First-principles data

zinc blende AlN with In on 4.17% of the cation sites and Lu on 4.17% of the cation sites, stress-free, one quasi-random Al44In2Lu2N48 cell by LDA (remark: not checked against measurements) => energy relative to the wurtzite phase 46.4 meV per formula unit
aqueous Si(OH)3-Ge(GeH3)3 + HF reaction (Si–Ge cleavage, SiGe cluster model), 1 M etchant, 3 more waters treated explicitly, associative channel by r2SCAN-D4/SMD//B3LYP-D4 (remark: this method missed its lab check) => product-complex free energy at 25 °C, referenced to the free reactants -87.0 kJ mol⁻¹
C (Fd-3m), Ru on C's site, charge +1, spin 1/2, about D2d symmetry by r2SCAN on HSE06 geometries (remark: not a gapped ground state in this method) => summed spin population Σρ(C) 0.56 electrons, summed spin population Σρ(Ru) 0.44 electrons
clean Si(001)-2×1, band of the Sn-H stretch of SnH bonded to three Si (one mode per cell) at the reacting site after the step GeH4(g) → GeH3* + H* (at the two atoms of one dimer (bare Si and bare Sn)), 2.4 nm² cell by rev-vdW-DF2 (remark: not checked against measurements; the product may have lower forms) => per-cell infrared absorption intensity for light polarized normal to the surface 32 km/mol
Pca2₁ ZrO2 with Mg on 6.25% and Nb on 12.5% of the cation sites, σ = 0, Zr26Nb4Mg2O64 SQS (one configuration), monodomain, direction 1 = longest axis, direction 3 = +P defined from the fluorite structure by PBEsol (remark: not checked against measurements) => d33 piezoelectric coefficient -2.3 pm/V, d31 piezoelectric coefficient -4.8 pm/V, d32 piezoelectric coefficient -3.1 pm/V, d15 piezoelectric coefficient -4.0 pm/V, d24 piezoelectric coefficient 11.2 pm/V, d33,f of a substrate-clamped film along the c axis -4.64 pm/V
the reaction Rh(MeCp)(chd)* + O* → Rh(chd)* + cyclo[C(CH3)(O)CHCHCHCH]* on Rh(211) precovered with 7.9 O per nm², 1.78 nm² cell, chd: 1,3-cyclohexadiene by harmonic transition-state theory on r2SCAN+rVV10//rev-vdW-DF2 (remark: the same calculation in rev-vdW-DF2 missed its lab check on clean surfaces' barriers; the layer rearranges into a higher form than its reference, and a lower one may exist; an adsorbate's ring lies on the surface, and has nearly left its metal; the barrier may be too high, as the path starts above the reactants' lowest state; the barrier may be too low, as DFT didn't follow the whole path; DFT didn't follow the whole path; the slab's lower magnetic state isn't used; may be too fast, as any rise to the separated fragments isn't counted) => log10 of the site-normalized forward rate constant in s⁻¹ at unit coverages, 200 °C -9.7, log10 of the site-normalized forward rate constant in s⁻¹ at unit coverages, 300 °C -5.8, log10 of the site-normalized forward rate constant in s⁻¹ at unit coverages, 400 °C -3.1
zinc-blende InSb, Pd_In center, Δμi = 0 for all elements, relative to the elemental phases by HSE06 (remark: an unsure finite-size correction; a hybrid suits this metal reservoir poorly; not checked against measurements) => defect formation energy E^f for a mid-gap Fermi level 1.25 eV, most stable charge state with the Fermi level at midgap 0.00 e, formation energy in the 0 charge state with the Fermi level at the valence band maximum 1.25 eV
amorphous-phase MgSiO3, one triplet O2 molecule, at one cell's bottleneck, in a ring of 2 Mg, 4 Si and 6 O atoms, centred 2 Å from the nearest atom of the undisturbed glass, closest contact O to O 2.31 Å by rev-vdW-DF2 on r2SCAN+rVV10 geometries (remark: not checked against measurements; a learned potential made the glass; bonds of the glass change; the search can miss sites where the gas takes an electron or reacts; a lower path may be missing) => activation energy of permeability (peak of the lowest-barrier path across the glass, gas-phase reference) 2.61 eV, diffusion energy barrier ΔE_diff (top of the easiest pathway through the glass, with the lowest-energy site as zero) 2.31 eV
α-quartz SiO2 (P3221), Hf on Si's site next to Mg on Si's site, charge -1, spin 1/2, about C1 symmetry, nucleus: Si with 4 O at 1.58 to 1.62 Å, 4.99 Å from the atom with the most spin by DD-PBE0 on HSE06 geometries (remark: HSE06, which gave the structure, may spread the hole too far; the isotropic part lacks core polarization) => isotropic HFCC of ²⁹Si -0.61 MHz, anisotropic ²⁹Si hyperfine constant b (A∥ = a + 2b) -0.21 MHz
monoclinic ZrO2, Nb_Zr–Ge_Zr, charge 0, spin 1/2, about C1 symmetry, nucleus: Nb with 7 O at 1.94 to 2.30 Å, part of the defect, 3.88 Å from the atom with the most spin by r2SCAN on HSE06 geometries (remark: transition-metal guests' couplings missed their lab check; this charge is never the stable one; in a test radical the isotropic part was over 25% off the all-electron value) => A_iso(⁹³Nb) -11.9 MHz, axial part (A∥ − A_iso)/2 of the niobium-93 hyperfine tensor 2.09 MHz
amorphous 2:1:1 indium-gallium-zinc oxide, O atom (neighbours Zn at 1.98 Å (which has 4 O), In at 2.11 Å (6 O), In at 2.18 Å (6 O), In at 2.19 Å (5 O); 2.28 Å from the defect) at an O vacancy (charge +2; the missing O was bonded to 3 In and 1 Zn; nearest metals In at 2.2 Å, In at 2.4 Å, In at 2.4 Å, Zn at 2.9 Å and Ga at 3.5 Å) by LAK with a full core hole on r2SCAN geometries (remark: such values missed their lab check; a learned potential made the glass; includes a lasting rearrangement of the glass) => chemical shift of the O K absorption edge onset vs. the same atom with the defect absent -0.06 eV, O K-edge absorption centroid shift relative to the same atom without the defect -0.20 eV
a-InZnO (In:Zn = 1:3), In atom (bonded to 4 O; to 5 O without the defect; 2.11 Å from the defect) at an O vacancy with one H 3.0 Å away (charge -1; as H on metal; the missing O was bonded to 1 In and 3 Zn; the metals nearest to the vacant site are Zn at 1.4 Å, Zn at 1.5 Å, In at 2.1 Å, Zn at 2.5 Å and Zn at 3.2 Å) by r2SCAN (remark: such values missed their lab check, which had only other elements; a learned potential made the glass; it may ionize in a larger cell; metals trap two of the electrons, and in HSE06 such forms are almost never as stable as charge +1) => ¹¹⁵In NMR quadrupolar coupling parameter C_Q -169 MHz, EFG asymmetry parameter η 0.75
IrSi (Pnma), Ru migration by the interstitial mechanism, axes b < a < c by r2SCAN => Bader charge on Ru at the saddle point -0.54 e, magnetic moment of Ru at the transition state 0 μB, V_rel (saddle point) 17.0 Å3, d_min(Ru-Si) at the TS 2.25 angstrom, d_min(Ru-Ir) at the TS 2.55 angstrom
amorphous GaF3 model, reaction Ga(C2H5)2* + F* → Ga vacancy + GaF(C2H5)2(g) at a top Ga atom (originally bonded to 5 F), surface unit cell of 1.39 nm² by r2SCAN+rVV10 (remark: not checked against measurements; a state may be metastable; one site of one small amorphous model) => energy change on desorption of the etch product 2.60 eV
Pca2₁ Hf0.5Zr0.5O2 with Al on 12.5% and W on 6.25% of the cation sites, fully relaxed, one Hf13Zr13Al4W2O64 SQS, uniform switching through the tetragonal P4_2/nmc structure by r2SCAN+rVV10 (remark: not checked against measurements; the tetragonal structure is distorted; the reversed state isn't stable) => barrier height to the tetragonal (t) phase 11.3 meV per formula unit
β-Si3N4(0001) with 6.0 Si-H and 6.0 NH per nm², etch step (*N)2(*NH)SiH + HF(g) + NH3(g) → (*N)2(*NH)SiF + H2(g) + NH3(g) (HF replacing H, with NH3 as the proton's relay), 1.50 nm² supercell by r2SCAN+rVV10 (remark: this method missed its lab check on barriers; a higher saddle may lie on the way; the saddle covers only part of the step) => ΔE‡ relative to the adsorbed reactants 1.40 eV, transition state energy ETS referenced to the free reactants 0.20 eV, backward activation energy Ea,b (adsorbed products as reference) 2.18 eV
SiC (P63mc, #186), wurtzite phase, under pure shear stress on the (0001) plane in the [1-100] direction by PBEsol (remark: not checked against measurements) => γ_eng at τ_peak 31.5 %
Al(N(CH3)2)Cl adsorbed on Al/Cu-terminated θ-CuAl2(101) by RPBE//rev-vdW-DF2 (remark: the same calculation in rev-vdW-DF2 missed its lab check) => formation energy relative to Al(s), CH4(g), NH3(g), HCl(g) and H2(g) 0.39 eV
anatase TiO2 (I41/amd) containing 9.1×10²⁰ cm⁻³ substitutional Sb on Ti sites (3.12% site fraction), non-SOC calculation, ordered array of neutral impurities, host at its undoped r2SCAN lattice constants by LAK on r2SCAN geometries (remark: not checked against measurements) => VBM energy of the doped crystal relative to the pristine VBM, after alignment at the host cores -0.057 eV, spectral weight retained by the valence band edge 99 %, antimony character of the valence band edge 0.1 %, conduction-band shift ΔEc relative to the undoped crystal, aligned at the host cores 0.051 eV, spectral weight retained by the conduction band edge 95 %, antimony character of the conduction band edge 0.1 %
Cu_Sc substitutional defect at the coincidence-site interface of Al3Sc(111) and Ta-terminated WC-structured TaN(0001), 1 solute per 0.87 nm², 1:4 surface unit cell match, twist angle 0°, TaN strain -1.6% and -1.6% by PBEsol (remark: not checked against measurements; an idealized interface, with no sites tried inside the TaN) => energy of the solute at its most stable segregation site minus that on a substitutional site in bulk Al3Sc -0.57 eV
Ir(MeCp)(chd) adsorbed on Ir(211) precovered with 7.7 CO per nm², 1.82 nm² cell, chd: 1,3-cyclohexadiene by RPBE//rev-vdW-DF2 (remark: the same calculation in rev-vdW-DF2 missed its lab check on clean surfaces; an adsorbate's ring lies on the surface, and has nearly left its metal) => energy of adsorption (negative = exothermic) 3.52 eV
amorphous Ga-Zn oxide (Ga:Zn = 2:1), O atom (bonded to 2 Ga and 1 Zn at 1.82 to 1.91 Å), defect-free, quenched sample 8 by HSE06 on r2SCAN geometries (remark: such values missed their lab check; a learned potential made the glass) => ¹⁷O quadrupolar coupling constant C_Q 4.65 MHz
OH-covered monoclinic HfO2(-111) (2.3 terminal OH nm⁻², 2.3 bridging OH nm⁻²), band of the torsion of OH bonded to Hf (one mode per cell) at the reacting site before the step O-H* + ZrCl4 → O-ZrCl3* + HCl, 1.3 nm² supercell by r2SCAN+rVV10 (remark: not checked against measurements) => per-cell infrared absorption intensity for light polarized normal to the surface 51 km/mol
the reaction Ni(dmap)2* → Ni(CH3N(CH3)CH2C(CH3)O)(dmap)* + H* on Ni/Si-terminated NiSi(111), dmap: 1-dimethylamino-2-propoxide by RPBE//rev-vdW-DF2 => intrinsic activation energy of the surface step, from the adsorbed reactant 2.04 eV, ETS relative to the gas-phase reactant -0.68 eV